Relaxed structures from a DFT study of these cases:
- C on O's site with added H near the interface of amorphous HfO2 on amorphous In3GaZn2O8
- C on O's site near the interface of amorphous HfO2 on amorphous In3GaZn2O8

They can include metastable forms and reference structures, such as a clean host or a free molecule. Learned potentials proposed many of the starting structures, and made any amorphous part.

A periodic cell (CGa10HHf40In30O159Zn20, charge +2, net moment 1 μB), relaxed in r2SCAN:
261
Lattice="11 0 0 0 11 0 0 0 26.6804" pbc="T T T"
O 7.891 0.991 0.021
In 1.697 9.273 0.236
O 4.321 5.77 0.328
O 5.021 0.047 0.539
Ga 0.822 4.106 0.712
O 3.445 8.305 0.742
In 9.63 1.839 0.944
O 10.499 5.423 0.898
Zn 5.06 1.92 0.998
O 0.358 7.839 1.131
O 6.936 5.334 1.427
Zn 6.893 7.472 1.433
O 7.467 9.643 1.445
O 8.838 7.352 1.624
In 9.632 9.415 1.796
In 1.896 0.99 1.914
O 0.552 2.662 1.925
O 0.723 10.251 1.922
O 1.909 5.081 1.978
In 4.795 9.549 1.976
In 3.646 6.559 2.094
Zn 7.237 0.424 2.187
O 3.519 2.258 2.325
In 8.824 5.291 2.28
Zn 5.877 4.137 2.44
Ga 0.7 6.493 2.378
O 9.242 0.437 2.514
O 6.258 2.255 2.613
O 9.03 3.224 2.735
O 5.365 7.655 2.768
O 3.136 10.545 3.018
Zn 2.991 3.892 3.19
O 2.089 7.359 3.283
O 4.56 5.063 3.473
O 5.85 10.682 3.485
Zn 4.499 1.063 3.634
O 10.504 5.857 3.635
In 1.562 9.289 3.704
In 10.859 3.542 3.885
O 10.263 9.099 3.89
Zn 7.688 2.397 3.972
O 7.866 5.656 4.224
O 0.588 1.442 4.286
In 9.938 0.142 4.572
In 5.767 6.608 4.639
In 9.205 7.395 4.617
O 1.86 3.942 4.838
O 7.256 8.112 4.942
O 7.977 0.703 4.977
O 3.917 1.683 5.339
In 6.609 9.98 5.321
O 9.804 3.801 5.646
In 1.937 2.008 5.69
O 7.092 3.086 5.718
O 3.863 6.962 5.691
Ga 8.016 4.695 5.842
O 1.793 9.157 5.755
In 2.677 5.363 6.251
O 6.235 5.489 6.345
O 4.651 9.838 6.291
O 9.91 7.81 6.518
Ga 3.349 8.515 6.531
O 10.46 10.937 6.561
Ga 4.24 0.562 6.839
Zn 5.482 3.547 6.83
Zn 0.227 9.151 6.906
In 7.681 1.42 7.012
O 7.402 10.349 7.229
H 1.804 10.658 7.365
O 5.597 1.58 7.48
O 3.756 4.109 7.467
O 1.068 5.422 7.526
O 8.678 5.35 7.492
C 2.397 0.538 7.567
In 10.429 4.143 7.657
O 1.553 1.637 7.86
Ga 9.097 7.096 7.951
O 9.249 2.329 8.052
Zn 6.387 6.03 8.169
O 2.869 8.089 8.272
In 10.274 0.44 8.559
O 6.341 4.056 8.781
O 7.501 7.565 8.762
O 0.516 9.682 8.856
Zn 1.48 6.697 9.009
In 6.983 9.661 9.105
O 10.408 6.987 9.264
Zn 5.447 1.283 9.463
In 4.329 4.437 9.525
O 7.357 1.215 9.643
O 4.926 10.374 9.626
Zn 2.122 2.04 9.669
In 2.617 9.637 9.688
O 9.049 9.994 9.74
In 8.03 3.357 9.754
O 10.076 4.225 9.789
O 5.284 6.383 9.838
O 4.035 2.436 9.981
O 2.659 5.593 10.242
Ga 10.511 8.759 10.269
O 10.5 1.206 10.469
O 2.35 0.397 10.736
O 1.354 7.974 10.709
Ga 9.817 5.893 10.786
In 7.027 7.044 11.017
In 8.571 0.554 11.246
O 8.028 5.234 11.153
In 3.802 7.103 11.185
O 6.644 9.074 11.162
O 1.646 2.936 11.287
O 9.186 7.644 11.332
O 3.563 9.084 11.639
Ga 5.157 10.098 11.607
In 10.587 3.018 11.65
O 8.494 2.672 11.757
Zn 0.803 0.372 11.881
In 3.686 1.939 12.061
O 10.844 9.667 12.059
O 5.511 0.875 12.217
O 4.051 4.071 12.158
In 2.036 4.782 12.158
O 10.877 5.211 12.174
O 5.449 6.739 12.566
In 1.367 8.322 12.811
Zn 8.051 4.199 12.911
O 8.112 10.687 13.038
In 9.159 8.787 13.114
O 10.806 1.476 13.15
O 2.638 6.585 13.171
Ga 5.005 5.099 13.312
O 2.604 0.955 13.552
O 5.223 9.851 13.668
O 6.404 4.055 13.801
O 10.727 7.479 13.864
O 1.208 3.902 13.969
Zn 5.901 8.047 14.012
O 7.747 7.673 14.053
Hf 6.387 0.416 14.248
O 9.209 4.553 14.41
Hf 10.97 5.569 14.405
Zn 3.397 10.344 14.368
Zn 9.779 0.684 14.691
Hf 1.174 1.997 14.719
O 2.256 8.747 14.687
O 4.331 5.296 15.035
O 5.189 1.912 15.074
O 8.087 0.396 15.415
Hf 3.156 6.991 15.393
O 0.493 10.923 15.367
Zn 8.288 6.711 15.579
O 10.429 2.396 15.672
O 4.914 7.984 15.677
Hf 5.828 3.878 15.787
O 1.49 5.91 15.834
O 2.462 2.374 16.226
O 5.851 10.758 16.179
O 9.994 5.94 16.258
O 3.108 10.715 16.296
O 7.483 2.775 16.371
Hf 9.248 3.844 16.444
O 6.963 5.434 16.38
Hf 1.358 9.727 16.689
Hf 4.342 1.194 16.858
O 7.65 7.941 17.046
Hf 5.825 8.937 17.22
Hf 7.799 0.906 17.341
O 4.665 3.389 17.346
O 2.52 7.829 17.294
O 10.808 8.281 17.371
O 0.136 4.105 17.591
Hf 0.644 6.406 17.666
O 9.497 10.681 17.663
Hf 2.019 3.313 17.917
O 8.622 4.64 18.222
O 5.949 1.269 18.323
O 9.242 2.079 18.251
Hf 9.05 8.805 18.337
Hf 7.075 6.019 18.352
O 5.309 7.386 18.429
O 4.497 9.91 18.525
O 7.236 10.027 18.526
O 1.291 10.667 18.477
O 3.361 1.874 18.673
O 2.185 5.182 18.715
O 0.895 2.134 19.13
Hf 10.486 0.564 19.24
O 5.977 4.814 19.347
Hf 5.238 2.995 19.445
Hf 10.048 3.681 19.442
Hf 3.602 8.153 19.367
O 10.676 5.875 19.503
O 8.341 7.189 19.491
O 1.485 7.722 19.736
O 10.011 9.484 20.002
Hf 5.907 10.711 20.044
Hf 2.505 0.67 20.091
O 6.827 2.437 20.509
Hf 1.526 5.784 20.64
O 4.52 1.045 20.73
O 9.824 1.946 20.713
O 8.722 4.509 20.749
O 3.622 6.584 20.65
O 2.723 9.705 20.732
O 5.093 9.048 20.915
O 0.64 0.184 21.009
O 0.493 3.996 21.035
O 4.282 3.695 21.136
Hf 9.289 6.361 21.144
Hf 0.703 9.076 21.19
O 7.345 10.686 21.386
O 2.302 1.925 21.715
O 0.097 6.99 21.883
Hf 7.481 3.488 21.993
Hf 0.323 2.149 22.074
O 8.024 7.634 22.091
Hf 4.394 5.499 22.204
O 6.407 5.214 22.379
O 2.257 5.646 22.535
Hf 4.148 2.157 22.647
Hf 3.904 9.143 22.583
Hf 8.201 9.546 22.666
O 1.958 8.572 22.821
O 10.213 9.419 22.802
O 4.205 0.037 23.117
O 8.847 5.392 23.099
O 6.184 2.372 23.268
O 8.881 2.624 23.29
O 4.797 7.38 23.276
O 4.026 4.064 23.617
O 0.599 0.683 23.725
O 0.435 3.261 23.806
Hf 7.242 6.606 23.789
Hf 1.343 6.876 23.815
O 7.255 8.666 24.262
O 8.596 10.938 24.283
Hf 9.724 4.208 24.527
O 3.209 1.843 24.556
Hf 7.505 1.736 24.699
Hf 10.499 10.263 24.684
O 10.914 5.925 24.899
O 3.715 9.209 24.861
O 6.123 0.212 24.956
O 5.738 5.811 24.993
O 2.792 6.314 25.054
O 0.576 8.511 25.232
Hf 4.118 0.125 25.251
Hf 1.173 1.909 25.254
O 8.063 3.527 25.521
O 8.368 6.306 25.514
Hf 3.857 4.344 25.581
Hf 4.475 7.4 25.579
Hf 7.29 9.887 26.058
O 10.838 0.581 26.209
O 10.606 3.137 26.193
O 9.294 9.158 26.208
O 5.323 3.19 26.314
O 2.177 3.518 26.288
Zn 6.778 4.74 26.285
Hf 10.014 7.13 26.331
O 2.37 0.326 26.498
O 6.011 8.329 26.558

A periodic cell (CGa10HHf40In30O159Zn20, net moment 1 μB), relaxed in r2SCAN:
261
Lattice="11 0 0 0 11 0 0 0 26.6804" pbc="T T T"
O 4.336 5.754 0.315
In 1.709 9.275 0.261
O 5.049 0.008 0.529
Ga 0.828 4.096 0.715
O 3.464 8.293 0.733
In 9.628 1.83 0.949
O 10.497 5.404 0.878
Zn 5.084 1.889 1.009
O 0.379 7.814 1.122
O 6.952 5.318 1.428
Zn 6.905 7.461 1.435
O 7.479 9.641 1.455
O 8.851 7.345 1.595
In 9.658 9.399 1.813
O 0.558 2.645 1.914
In 1.881 0.975 2.02
O 1.926 5.073 1.964
In 4.792 9.545 2.003
O 0.751 10.216 1.951
In 3.667 6.534 2.088
Zn 7.265 0.385 2.275
O 3.541 2.234 2.312
In 8.846 5.281 2.284
Ga 0.729 6.487 2.389
O 9.273 0.42 2.515
Zn 5.918 4.114 2.472
O 6.295 2.23 2.601
O 9.053 3.208 2.72
O 5.379 7.646 2.757
O 3.148 10.512 3.07
Zn 3.014 3.86 3.213
O 2.125 7.349 3.282
O 4.58 5.052 3.462
O 5.845 10.675 3.517
O 10.512 5.865 3.626
Zn 4.491 1.061 3.679
In 1.59 9.257 3.798
In 10.893 3.504 3.896
O 10.296 9.08 3.901
Zn 7.734 2.374 3.972
O 7.872 5.648 4.206
O 0.684 1.413 4.312
In 10 0.137 4.595
In 5.78 6.601 4.641
In 9.222 7.383 4.632
O 1.861 3.981 4.811
O 7.266 8.106 4.933
O 8.019 0.671 4.971
O 3.903 1.767 5.335
In 6.619 9.968 5.36
O 9.794 3.79 5.626
O 7.103 3.051 5.693
Ga 8.023 4.665 5.82
O 3.931 6.955 5.764
O 1.812 8.962 5.849
In 1.916 2.096 5.867
In 2.665 5.376 6.238
O 6.243 5.433 6.31
O 4.654 9.84 6.3
O 9.902 7.812 6.526
Ga 3.418 8.48 6.649
O 10.476 10.884 6.585
Ga 4.212 0.596 6.808
Zn 5.452 3.496 6.756
In 7.713 1.406 7.017
Zn 0.244 9.117 6.979
H 1.896 10.749 6.965
O 7.429 10.339 7.248
O 3.732 4.067 7.428
O 5.622 1.558 7.45
O 8.674 5.337 7.475
O 1.042 5.483 7.5
In 10.446 4.125 7.649
C 2.459 0.38 7.652
O 1.511 1.546 7.947
Ga 9.065 7.094 7.938
O 9.278 2.31 8.055
Zn 6.45 5.972 8.126
O 3.021 8.072 8.463
In 10.372 0.453 8.576
O 7.481 7.572 8.746
O 6.362 4.004 8.753
O 0.528 9.618 8.925
Zn 1.365 6.671 9.031
In 7.027 9.672 9.136
O 10.34 6.98 9.261
Zn 5.473 1.325 9.436
In 2.695 10.027 9.43
In 4.353 4.398 9.479
O 4.978 10.419 9.639
O 7.373 1.231 9.663
Zn 2.081 2.112 9.68
O 5.335 6.327 9.74
In 8.051 3.351 9.761
O 10.066 4.237 9.798
O 9.068 10.009 9.774
O 4.033 2.43 9.976
O 2.693 5.574 10.159
Ga 10.52 8.728 10.31
O 10.514 1.227 10.497
In 3.736 7.344 10.572
Ga 9.795 5.907 10.802
O 1.226 7.728 10.806
O 2.365 0.51 10.867
In 6.969 7.029 11.045
O 8 5.238 11.156
O 6.579 9.049 11.163
In 8.595 0.57 11.255
O 1.632 3.03 11.281
O 9.141 7.648 11.346
O 3.456 9.125 11.517
Ga 5.096 10.103 11.598
In 10.6 3.048 11.693
O 8.507 2.685 11.789
Zn 0.777 0.359 11.899
In 3.65 1.957 12.067
In 2.046 4.89 12.095
O 10.847 9.657 12.071
O 5.484 0.878 12.237
O 4.013 4.071 12.172
O 10.855 5.233 12.191
O 5.242 6.806 12.454
In 1.383 8.318 12.81
Zn 8.089 4.237 12.926
O 8.072 10.67 13.023
In 9.128 8.781 13.121
O 10.798 1.471 13.177
Ga 4.976 5.163 13.243
O 2.26 6.472 13.479
O 2.626 1.004 13.631
O 5.16 9.844 13.642
O 6.407 4.162 13.76
O 10.679 7.553 13.936
Zn 5.803 8.017 13.942
O 1.193 3.893 13.954
O 7.664 7.649 14.004
Hf 6.365 0.397 14.211
O 9.26 4.623 14.41
Hf 0.071 5.64 14.408
Zn 3.373 10.363 14.397
Zn 9.78 0.697 14.726
Hf 1.174 2.04 14.714
O 2.252 8.768 14.72
O 4.343 5.322 15.005
O 5.224 1.941 15.052
O 8.069 0.402 15.403
Hf 3.115 6.957 15.41
O 0.477 10.931 15.393
Zn 8.305 6.722 15.524
O 10.417 2.407 15.702
Hf 5.844 3.909 15.733
O 4.884 7.982 15.662
O 1.52 5.826 15.972
O 2.467 2.417 16.232
O 5.814 10.758 16.151
O 7.507 2.804 16.347
O 10.021 5.981 16.271
O 3.095 10.756 16.332
Hf 9.264 3.894 16.418
O 6.988 5.447 16.361
Hf 1.356 9.739 16.682
Hf 4.343 1.245 16.826
O 7.645 7.952 17.021
Hf 5.807 8.935 17.184
Hf 7.794 0.934 17.323
O 4.707 3.411 17.32
O 2.508 7.839 17.33
O 10.801 8.306 17.389
O 0.105 4.105 17.625
Hf 0.626 6.435 17.712
O 9.487 10.693 17.657
Hf 1.986 3.331 17.922
O 8.613 4.643 18.219
O 5.941 1.281 18.3
O 9.213 2.067 18.294
Hf 7.077 6.025 18.33
Hf 9.029 8.82 18.324
O 5.301 7.385 18.41
O 4.496 9.892 18.528
O 7.223 10.037 18.503
O 1.281 10.67 18.489
O 3.36 1.912 18.669
O 2.177 5.172 18.76
O 0.883 2.129 19.135
Hf 10.471 0.56 19.248
O 5.974 4.833 19.343
Hf 3.588 8.145 19.343
Hf 5.238 3.013 19.426
Hf 10.024 3.672 19.449
O 10.661 5.868 19.528
O 8.338 7.195 19.478
O 1.461 7.71 19.741
O 9.996 9.49 20.001
Hf 5.9 10.704 20.026
Hf 2.5 0.673 20.069
O 6.82 2.447 20.499
O 4.516 1.039 20.715
O 9.818 1.938 20.734
O 8.703 4.512 20.748
Hf 1.514 5.776 20.662
O 3.614 6.597 20.661
O 2.721 9.7 20.718
O 5.103 9.05 20.918
O 0.642 0.18 21.014
O 0.478 3.99 21.049
O 4.285 3.696 21.13
Hf 9.281 6.362 21.144
Hf 0.699 9.076 21.187
O 7.344 10.684 21.369
O 2.302 1.924 21.704
O 0.088 6.987 21.896
Hf 7.473 3.485 21.994
Hf 0.325 2.142 22.082
O 8.018 7.637 22.085
Hf 4.395 5.498 22.201
O 6.406 5.213 22.377
O 2.258 5.642 22.547
Hf 4.146 2.149 22.638
Hf 3.908 9.137 22.572
Hf 8.201 9.552 22.659
O 1.959 8.57 22.813
O 10.214 9.415 22.798
O 4.2 0.032 23.109
O 8.848 5.391 23.096
O 6.181 2.365 23.258
O 8.878 2.626 23.289
O 4.804 7.375 23.273
O 4.028 4.057 23.61
O 0.604 0.676 23.733
O 0.437 3.25 23.811
Hf 7.245 6.61 23.792
Hf 1.346 6.882 23.826
O 7.261 8.672 24.254
O 8.603 10.942 24.267
O 3.211 1.835 24.549
Hf 9.73 4.202 24.529
Hf 7.507 1.731 24.698
Hf 10.499 10.253 24.69
O 6.123 0.208 24.944
O 10.917 5.92 24.893
O 3.73 9.202 24.852
O 5.745 5.799 24.985
O 2.798 6.315 25.052
O 0.586 8.51 25.236
Hf 4.119 0.117 25.255
Hf 1.181 1.89 25.274
O 8.06 3.528 25.513
O 8.373 6.306 25.503
Hf 3.867 4.326 25.577
Hf 4.485 7.395 25.581
Hf 7.288 9.894 26.072
O 10.846 0.557 26.216
O 10.606 3.116 26.187
O 9.293 9.154 26.201
O 5.325 3.156 26.298
O 2.174 3.524 26.268
Zn 6.773 4.729 26.292
Hf 10.017 7.125 26.336
O 2.385 0.325 26.511
O 6.037 8.305 26.544
O 7.907 0.982 26.674

A periodic cell (CGa10HHf40In30O159Zn20, charge +3), relaxed in r2SCAN:
261
Lattice="11 0 0 0 11 0 0 0 26.6804" pbc="T T T"
O 7.924 1.034 0.035
O 4.368 5.798 0.334
In 1.716 9.302 0.257
O 5.075 0.077 0.52
Ga 0.829 4.145 0.695
O 3.465 8.329 0.737
Zn 5.176 1.948 0.936
In 9.686 1.856 0.949
O 10.495 5.454 0.904
O 0.357 7.9 1.167
O 6.964 5.351 1.422
Zn 6.926 7.472 1.426
O 7.533 9.688 1.452
O 8.857 7.39 1.667
In 1.985 1.027 1.849
In 9.687 9.447 1.839
O 0.613 2.69 1.942
O 1.931 5.206 1.864
In 4.882 9.562 1.935
O 0.775 10.314 1.96
In 3.667 6.624 2.088
Zn 7.32 0.456 2.203
O 3.587 2.315 2.243
In 8.838 5.319 2.295
Zn 5.892 4.173 2.447
Ga 0.714 6.549 2.401
O 9.322 0.485 2.554
O 6.292 2.281 2.608
O 9.057 3.251 2.738
O 5.407 7.683 2.779
O 3.217 10.56 2.941
Zn 2.986 3.962 3.004
O 2.101 7.404 3.341
Zn 4.595 1.093 3.5
O 4.561 5.103 3.451
O 5.936 10.684 3.479
O 10.497 5.92 3.641
In 1.648 9.369 3.735
In 10.846 3.55 3.909
O 10.335 9.164 3.949
Zn 7.72 2.424 3.972
O 7.826 5.663 4.232
In 10.059 0.246 4.621
O 0.663 1.642 4.567
O 1.802 4.208 4.576
In 5.779 6.625 4.632
In 9.251 7.425 4.615
O 8.053 0.746 4.989
O 7.309 8.088 5.018
O 3.904 1.479 5.202
In 6.727 9.988 5.292
O 9.736 3.878 5.649
In 2.223 2.479 5.699
O 7.021 3.103 5.697
O 3.858 7.018 5.675
Ga 7.95 4.712 5.845
O 1.895 9.379 5.837
In 2.555 5.513 6.085
O 4.787 9.733 6.316
O 6.128 5.468 6.363
O 9.977 7.749 6.539
Ga 3.393 8.535 6.576
O 10.411 10.863 6.615
Ga 4.278 0.452 6.671
Zn 5.348 3.551 6.754
O 3.44 3.805 6.893
Zn 0.263 9.139 6.916
In 7.611 1.467 6.984
O 7.423 10.392 7.248
O 5.509 1.566 7.428
O 8.574 5.347 7.534
O 1.044 5.404 7.494
C 2.459 0.425 7.556
In 10.357 4.163 7.645
O 1.699 1.439 7.689
Ga 9.061 7.096 7.943
H 2.001 10.526 7.979
O 9.186 2.326 8.051
Zn 6.337 6.014 8.18
O 2.833 8.055 8.278
In 10.102 0.351 8.564
O 7.457 7.563 8.748
O 6.215 4.01 8.775
O 0.473 9.645 8.905
Zn 1.459 6.626 9.002
In 6.903 9.633 9.073
O 10.37 6.957 9.272
Zn 5.365 1.231 9.391
O 7.276 1.217 9.643
O 4.835 10.332 9.616
Zn 1.978 1.941 9.685
In 7.983 3.338 9.731
O 10.045 4.196 9.778
In 4.419 4.366 9.839
In 2.564 9.497 9.805
O 8.97 9.954 9.777
O 3.911 2.369 9.896
O 5.27 6.358 9.88
O 2.666 5.527 10.225
Ga 10.456 8.712 10.28
O 10.468 1.183 10.435
O 2.283 0.329 10.722
O 1.35 7.875 10.734
Ga 9.777 5.853 10.779
In 7.011 7.04 11.041
O 7.977 5.197 11.127
O 6.594 9.063 11.134
In 8.486 0.541 11.247
In 3.768 7.061 11.232
O 1.602 2.899 11.275
O 9.148 7.604 11.348
Ga 5.128 10.076 11.626
O 8.447 2.649 11.741
In 10.537 2.983 11.662
O 3.541 9.047 11.699
Zn 0.732 0.325 11.887
In 3.623 1.86 12.023
O 10.826 9.603 12.048
O 4.076 4.036 12.085
In 1.993 4.744 12.148
O 5.467 0.858 12.196
O 10.84 5.17 12.165
O 5.432 6.709 12.582
In 1.334 8.266 12.838
Zn 8.021 4.174 12.916
O 8.076 10.654 13.038
O 10.768 1.444 13.148
O 2.625 6.527 13.147
In 9.136 8.766 13.131
Ga 4.982 5.068 13.322
O 2.569 0.908 13.533
O 5.213 9.833 13.667
O 6.373 4.018 13.799
O 1.198 3.861 13.948
O 10.693 7.436 13.866
O 7.724 7.63 14.039
Zn 5.883 8.026 14.03
Hf 6.365 0.404 14.27
O 9.193 4.505 14.405
Hf 10.947 5.526 14.41
Zn 3.382 10.308 14.372
Zn 9.765 0.663 14.718
Hf 1.163 1.957 14.73
O 2.25 8.703 14.678
O 4.302 5.261 15.029
O 5.166 1.893 15.084
O 8.069 0.379 15.421
Hf 3.142 6.972 15.422
O 0.483 10.892 15.358
Zn 8.27 6.695 15.587
O 10.427 2.376 15.675
O 4.904 7.96 15.688
Hf 5.813 3.859 15.802
O 1.473 5.879 15.822
O 2.448 2.35 16.222
O 9.976 5.912 16.247
O 5.829 10.735 16.172
O 3.089 10.691 16.286
O 7.47 2.759 16.371
O 6.941 5.422 16.383
Hf 9.237 3.821 16.46
Hf 1.342 9.708 16.712
Hf 4.324 1.165 16.87
O 7.65 7.935 17.044
Hf 5.824 8.924 17.228
O 4.639 3.381 17.349
O 2.498 7.811 17.284
Hf 7.798 0.9 17.354
O 10.797 8.263 17.373
O 0.134 4.1 17.589
Hf 0.633 6.384 17.664
O 9.498 10.679 17.669
Hf 2.023 3.309 17.915
O 9.241 2.085 18.242
O 8.62 4.64 18.224
O 5.947 1.262 18.318
Hf 9.048 8.801 18.349
Hf 7.072 6.014 18.358
O 5.308 7.385 18.437
O 4.494 9.916 18.516
O 7.234 10.023 18.523
O 1.287 10.663 18.479
O 3.356 1.861 18.671
O 2.18 5.18 18.709
O 0.897 2.137 19.13
Hf 10.487 0.568 19.245
O 5.973 4.807 19.342
Hf 5.236 2.99 19.449
Hf 10.054 3.689 19.45
Hf 3.612 8.162 19.394
O 10.682 5.884 19.504
O 8.336 7.19 19.495
O 1.504 7.734 19.749
O 10.018 9.483 20.006
Hf 5.908 10.714 20.047
Hf 2.505 0.68 20.107
O 6.837 2.439 20.496
Hf 1.538 5.792 20.646
O 3.632 6.575 20.646
O 4.526 1.056 20.727
O 9.823 1.956 20.708
O 2.726 9.721 20.745
O 8.732 4.526 20.753
O 5.088 9.047 20.904
O 0.637 0.194 21.014
O 0.499 4.003 21.036
O 4.296 3.702 21.142
Hf 9.3 6.38 21.151
Hf 0.709 9.083 21.202
O 7.345 10.688 21.386
O 2.308 1.935 21.723
O 0.112 7.002 21.885
Hf 7.488 3.494 21.981
Hf 0.323 2.158 22.078
O 8.04 7.664 22.094
Hf 4.414 5.513 22.211
O 6.43 5.229 22.377
O 2.271 5.661 22.541
Hf 4.162 2.176 22.648
Hf 3.914 9.157 22.593
Hf 8.211 9.573 22.684
O 1.97 8.589 22.835
O 10.225 9.431 22.815
O 4.236 0.054 23.11
O 8.878 5.429 23.105
O 6.205 2.389 23.263
O 8.906 2.646 23.276
O 4.81 7.395 23.265
O 4.045 4.084 23.625
O 0.612 0.702 23.725
O 0.462 3.28 23.805
Hf 7.268 6.632 23.786
Hf 1.366 6.891 23.827
O 7.258 8.691 24.275
O 8.624 10.965 24.297
O 3.23 1.855 24.549
Hf 9.755 4.231 24.516
Hf 7.531 1.77 24.697
Hf 10.525 10.275 24.694
O 10.938 5.944 24.917
O 3.755 9.228 24.852
O 6.161 0.243 24.95
O 5.768 5.849 24.99
O 2.825 6.338 25.061
Hf 4.156 0.143 25.237
Hf 1.204 1.93 25.244
O 0.605 8.526 25.252
O 8.097 3.564 25.505
O 8.383 6.361 25.523
Hf 3.879 4.376 25.588
Hf 4.509 7.424 25.579
Hf 7.327 9.925 26.07
O 10.882 0.599 26.22
O 10.634 3.159 26.194
O 9.322 9.185 26.214
O 5.377 3.223 26.263
O 2.205 3.532 26.292
Zn 6.813 4.774 26.275
Hf 10.031 7.157 26.344
O 2.408 0.331 26.479
O 6.021 8.382 26.601
